Calculations on the vacancy–silicon complex (V_C–Si_C) in 4H-SiC (4H polytype, charge +1, spin 1/2, on the quasi-cubic site of C and the quasi-cubic site of C, about C1 symmetry, nucleus: Si with 4 Si at 2.16 to 2.21 Å, part of the defect, 3.5 Å from the atom with the most spin) with r2SCAN on HSE06 geometries (remark: the isotropic part lacks core polarization) yield an isotropic ²⁹Si hyperfine coupling a of -6.30 MHz and an axial ²⁹Si hyperfine coupling b (A∥ = a + 2b) of -4.59 MHz.
Calculations on the zinc–nitrogen complex (Zn_Si–N_Si) in Si (charge 0, spin 1/2, about Cs symmetry, nucleus: Si with 4 Si at 2.36 to 2.38 Å, 2.36 Å from the atom with the most spin, mean of 2 alike) with hybrid DFT (HSE06) (remark: the isotropic part lacks core polarization) yield an isotropic ²⁹Si hyperfine coupling a of -12.9 MHz and an axial ²⁹Si hyperfine coupling b (A∥ = a + 2b) of -6.11 MHz.